## gas-phase dissociation AlMe(NEt2) → AlMe + NEt2
CCSD(T)//ωB97X-D3(BJ) results
remark: not checked against measurements
bond strength (BDE, 0 K): 2.36 eV

## w-aluminum nitride, C at the N position (C$_{N}$), charge +2, spin 1/2, about Cs symmetry, nucleus: Al with 3 N at 1.85 to 1.88 Å and 1 C at 1.95 Å, 1.95 Å from the atom with the most spin
HSE06 results
remark: this charge is never the stable one; the ground state is unsure
²⁷Al C$_Q$: 5.19 MHz
asymmetry of the EFG tensor: 0.04
Voronoi spin population of the atom: 0.006 electrons
PAW-sphere s spin population of the atom: -0.002 electrons
p-orbital spin population in the atom's PAW sphere: -0.004 electrons
d contribution to the site's PAW-sphere spin magnetisation: 0.003 electrons

## the reaction Ru(Me-amd)2(CO)* → Ru(Me-amd)2* + CO* on Ru(10-15), Me-amd: N,N'-dimethylacetamidinate
r2SCAN+rVV10//rev-vdW-DF2 results
remark: this method puts whole depositions too far uphill
reaction energy for separately adsorbed reactants and products: -0.45 eV

## isolated neutral Zr–Tl diatomic system, for the lowest-energy unrestricted determinant found
scalar-relativistic r2SCAN results
net unpaired electron count at an internuclear distance of 2.4 Å: 5
net unpaired electron count at an internuclear distance of 2.6 Å: 5